Computed values

At the PBEsol on HSE06 geometries level, Sb on N's site in wurtzite AlN (P63mc) (charge -1, spin 1/2, about Cs symmetry, nucleus: Sb with 4 Al at 2.36 to 2.41 Å, part of the defect, 2.41 Å from the atom with the most spin) (remark: the sign means little, as η is near 1) shows an electric quadrupole coupling eQV_zz/h of the antimony-121 nucleus of -62.3 MHz.
According to DD-PBE0 on HSE06 geometries, the complex formed by a substitutional antimony dopant and a substitutional platinum dopant in diamond cubic elemental silicon (charge 0, spin 1/2, about Cs symmetry, nucleus: Sb with 3 Si at 2.52 to 2.53 Å and 1 Pt at 2.55 Å, part of the defect, 2.55 Å from the atom with the most spin) has an electric quadrupole coupling eQV_zz/h of the antimony-121 nucleus of 306 MHz and a Voronoi spin population of the atom of 0.016 electrons.